First-principles data

DFT (LDA) gives a neutral Al-on-As antisite (next to 2 Al and 2 Ga) in Ga4AlP3As2 in Cm (30-atom cell) (remark: doubtful) a net spin moment of the cell of 0.352 μB and a largest spin moment on one atom of 0.112 μB.